First-principles data

Calculations on Ag$_2$In (space group Cmcm, No. 63) (-1.5% biaxial strain in the (001) plane) with HSE yield a calculated electronic band gap of 0.0 eV. With DD-r2SCANH, we obtain for In$_3$AlP$_3$Sb (space group Cm, No. 8) a calculated electronic band gap of 0.9 eV. Calculations on HgGaAlTeS$_2$Se (space group P1, No. 1) with HSE yield a calculated electronic band gap of 2.0 eV. With GGA-PBEsol, we obtain for In3AlSb3As (space group Cm) (-0.5% uniaxial strain along [100]) a calculated electronic band gap of 0.0 eV.